Nb substituting for Mo in a sheet of MoSe2 (14.3% Nb) was studied in DFT-PBEsol, where its work function equals 5.48 eV.